DFT results

We ran PBEsol ΔSCF on r2SCAN+rVV10 geometries on a C atom (bonded to 2 H, C and S) of intact adsorbed EtSH on a-HfO2 functionalized with OH at 6.7 groups/nm² (coverage 0.84 per nm²) (remark: its lab check passed, but had no case like this; one small patch, and a learned potential made the glass) and found that its C 1s XPS binding energy referred to the vacuum level of the surface before adsorption and calibrated to a single measured peak is 290.33 eV.
We ran PBEsol ΔSCF on r2SCAN+rVV10 geometries on a C atom (in C3H7AlO; bonded to 3 H and C; one of 2 alike) of the adsorbed product of the step O-AlMe(OiPr)* + H → O-Al(OiPr)* + CH4 (earlier: AlMe2(OiPr) monomer binds at O-H and loses Me as CH4) on low-cristobalite SiO2 (101) facet terminated by single silanols at 4.9/nm² (coverage 0.61 per nm²) (remark: its lab check passed, but had no case like this; the product may have lower forms) and found that its C 1s XPS binding energy referred to the vacuum level of the surface before adsorption and calibrated to a single measured peak is 289.93 eV.
When a C atom (in C9H24N3Zr; bonded to 3 H and N; one of 3 alike) of the adsorbed product of the step O-H* + Zr(NEtMe)4 → O-Zr(NEtMe)3* + HNEtMe on hydroxyl-covered monoclinic ZrO2(-111) with a bridging OH density of 4.5 × 10¹⁴ cm⁻² (coverage 0.75 per nm²) is calculated with HSE06 ΔSCF on r2SCAN+rVV10 geometries (remark: its lab check passed, but had no case like this; the product may have lower forms), the C 1s XPS binding energy referred to the vacuum level of the surface before adsorption and calibrated to a single measured peak is 289.97 eV.
We ran RPBE ΔSCF on r2SCAN+rVV10 geometries on a C atom (in C4F5; bonded to 2 F and C, and to Ru of the surface) of reacted hexafluorobutadiene (split into F (on Ru) and C4F5 (on O and Ru)) on Ru(0001), with a quarter layer of O in hcp hollows (2×2) (coverage 0.99 per nm²) (remark: its lab check passed, but had no case like this; other products may be lower) and found that its binding energy of the C 1s photoemission line (zero at the Fermi level, calibrated using one measured line) is 287.06 eV.
When a C atom (bonded to 3 H and N; one of 8 alike) of intact adsorbed Zr(NMe2)4 on clean surface of InGaZnO4 in the amorphous phase (coverage 0.86 per nm²) is calculated with r2SCAN ΔSCF on r2SCAN+rVV10 geometries (remark: its lab check passed, but had no case like this; one small patch, and a learned potential made the glass; partly dissociated, with a bond stretched by over 18%), the C 1s XPS binding energy referred to the vacuum level of the surface before adsorption and calibrated to a single measured peak is 291.27 eV.
We ran r2SCAN ΔSCF on r2SCAN+rVV10 geometries on a C atom (bonded to H, 2 C and Zr; one of 5 alike) of intact adsorbed ZrCp(NMe2)3 on (110) surface of molybdenum with a 2×1 superstructure of oxygen in threefold hollows at half-monolayer coverage (coverage 0.89 per nm²) (remark: its lab check passed, but had no case like this; at best metastable, as a reacted form is lower; a charge-transfer final state, so the main line may lie higher) and found that its binding energy of the C 1s photoemission line (zero at the Fermi level, calibrated using one measured line) is 284.90 eV.
When a C atom (bonded to 3 H and N; one of 6 alike) of intact adsorbed SiH(NMe2)3 on Ir(111)-(2×2) with 0.25 ML of O in fcc sites (coverage 0.98 per nm²) is calculated with r2SCAN ΔSCF on r2SCAN+rVV10 geometries (remark: its lab check passed, but had no case like this; at best metastable, as a reacted form is lower), the binding energy of the C 1s photoemission line (zero at the Fermi level, calibrated using one measured line) is 285.19 eV.
We ran RPBE ΔSCF on r2SCAN+rVV10 geometries on a C atom (bonded to 3 H and C) of intact adsorbed acetic acid on bare Cu(111) (coverage 1.14 per nm²) (remark: the hole is probably overscreened in this small cell; a charge-transfer final state, so the main line may lie higher) and found that its binding energy of the C 1s photoemission line (zero at the Fermi level, calibrated using one measured line) is 286.19 eV.
We ran PBEsol ΔSCF on r2SCAN+rVV10 geometries on a C atom (bonded to 3 H and Zn; one of 2 alike) of intact adsorbed ZnMe2 on hydroxylated α-Al2O3(0001), with 15.3 bridging OH per nm² (coverage 0.73 per nm²) (remark: its lab check passed, but had no case like this) and found that its C 1s XPS binding energy referred to the vacuum level of the surface before adsorption and calibrated to a single measured peak is 288.05 eV.
When a C atom (in CH3S; bonded to 3 H and S) of reacted MeSH (split into CH3S (on Si) and H (on Si)) on clean (010)-oriented NiSi surface (Pnma convention, b shorter than a and c) (coverage 0.89 per nm²) is calculated with RPBE ΔSCF on r2SCAN+rVV10 geometries (remark: its lab check passed, but had no case like this; the thin slab distorts; the surface is metastable, as it has a lower form; other products may be lower), the binding energy of the C 1s photoemission line (zero at the Fermi level, calibrated using one measured line) is 284.88 eV.
We ran PBEsol ΔSCF on r2SCAN+rVV10 geometries on a C atom (in CO; bonded to O, and to 4 W of the surface) of reacted CO2 (split into CO (on W) and O (on W)) on bare W(110) surface (coverage 0.88 per nm²) (remark: its lab check passed, but had no case like this; other products may be lower) and found that its binding energy of the C 1s photoemission line (zero at the Fermi level, calibrated using one measured line) is 284.92 eV.
We ran PBEsol ΔSCF on r2SCAN+rVV10 geometries on a C atom (bonded to O, and to Ni of the surface) of intact adsorbed CO on bare, unpassivated (110) NiAl (coverage 1.08 per nm²) (remark: its lab check passed, but had no case like this) and found that its binding energy of the C 1s photoemission line (zero at the Fermi level, calibrated using one measured line) is 286.21 eV.
We ran PBEsol ΔSCF on r2SCAN+rVV10 geometries on a C atom (bonded to H, 2 C and Os; one of 10 alike) of gaseous bis(cyclopentadienyl)osmium (OsCp2) (isolated molecule) (remark: its lab check passed, but lacked some of these elements) and found that its C 1s ionization potential (IP, relative to vacuum, aligned to one experimental line) is 290.29 eV and its C 1s core-level shift with respect to C bound to 4 H atoms in gaseous CH4 is -0.55 eV.
When a C atom (in C5HF6O2, which has no bond to the surface; bonded to 3 F and C; one of 2 alike) of reacted hexafluoroacetylacetone (enol) (split into C5HF6O2 (with no bond to the surface) and H (on N)) on amorphous Si3N4 with 4.3 NH2 and 4.3 NH per nm² (coverage 0.86 per nm²) is calculated with r2SCAN ΔSCF on r2SCAN+rVV10 geometries (remark: its lab check passed, but had no case like this; one small patch, and a learned potential made the glass; the surface is metastable, as it has a lower form; other products may be lower), the C 1s XPS binding energy referred to the vacuum level of the surface before adsorption and calibrated to a single measured peak is 296.09 eV.